Simulation summary

formula & space group & theory & formation energy [eV per atom] \\
\hline
PoTeO$_{4}$ & No. 14 & r2SCAN+rVV10 & -1.1 \\
Li(AsF$_{5}$)$_{15}$(BF$_{4}$) & No. 156 & rev-vdW-DF2 & -2.1 \\